Calculated properties

MACE-MPA-0 (machine-learned potential) run on chalcopyrite CuAlS₂, Pt atom occupying a Cu lattice site, 1 of 8 replaced finished: energy of substitution = 1.35 eV
HSE06 hybrid DFT run on Nb3Cu (space group P4/nmm), neutral Nb vacancy (next to 1 Cu and 13 Nb), 32-atom cell, Cu-rich (remark: doubtful: it includes the strain energy of another functional's geometry) finished: E_f = 3.29 eV
r2SCAN+SOC run on Cu3AsTe4 (space group I-42m), Ge substituting for As, 1 in 4 (remark: doubtful: it includes the strain energy of another functional's geometry) finished: energy of substitution = -0.65 eV
r2SCAN meta-GGA run on YPtPdIn (space group P6₃mc), neutral Pd self-interstitial, 32-site supercell finished: density of electronic states g(E) within roughly 0.4 eV on either side of the Fermi level = 0.478 states/eV per atom
GGA-PBEsol run on Y2FePt3Si4 (space group C222), In substituting for Si (site 1 of 3), 1 in 12 (remark: doubtful: the average over energy may be far from the value at the Fermi level itself, and can even change the other way) finished: density of electronic states g(E) within roughly 0.4 eV on either side of the Fermi level = 0.463 states/eV per atom
r2SCAN meta-GGA run on Pu₂Ni₂In (space group P4/mbm), (100) surface, d_slab = 10.6 Å (remark: not the ground state) finished: vacuum work function = 3.01 eV
HSE06 hybrid DFT run on triclinic BiNbO₄, Pt atom occupying a Bi lattice site (7-fold site), 12.5% Pt substitution finished: a = 5.548 Å, lattice constant b = 7.698 Å, unit cell dimension c = 7.975 Å, per-atom volume change ΔV/V_0 = 0.769 %
HSE06 hybrid DFT run on Sc₁₀Ge₃Te₃ (space group P6̄2m) finished: density of electronic states g(E) within roughly 0.4 eV on either side of the Fermi level = 0.592 states/eV per atom
PBEsol+DMFT run on PdFe₆ (space group C2/m) finished: maximum PM-phase persistent d-shell moment = 2.110 Bohr magnetons, largest instantaneous d-electron local moment = 2.520 Bohr magnetons
r2SCAN meta-GGA run on Cu₇Al₆ (space group R3̄m), (101̄1) surface, d_slab = 8.3 Å finished: surface energy = 1.33 J/m^2
GGA-PBEsol run on ZrMn₂P₂ (space group I4/mmm), (100) surface, d_slab = 7.6 Å (remark: doubtful) finished: density of electronic states g(E) within roughly 0.2 eV on either side of the Fermi level = 1.093 states/eV per atom
r2SCAN meta-GGA run on LaNi₉In₂ (space group P4/mbm), (100) surface, d_slab = 8.2 Å finished: magnetic moment = 0.33 μ_B/atom
GGA-PBEsol run on keithconnite (Pd₂₀Te₇), Cu atom occupying a Pd lattice site (site 3 of 4), 1 of 20 replaced finished: density of electronic states g(E) within roughly 0.4 eV on either side of the Fermi level = 0.431 states/eV per atom
r2SCAN meta-GGA run on In2GaAl3Sb6 (space group Pm), neutral O interstitial, 24-atom cell finished: largest atomic shift in the host crystal = 0.523 Å
HSE06 hybrid DFT run on InAlAsSb (space group P3m1), neutral antisite Al on the Sb sublattice, 36-site supercell (remark: doubtful) finished: M_tot per cell = 0.500 Bohr magnetons, max. atomic spin moment m_s = 0.096 Bohr magnetons
HISS run on RbSnInCl₆ (space group P312), (112̄0) surface, d_slab = 3.5 Å finished: theoretical bandgap = 4.29 eV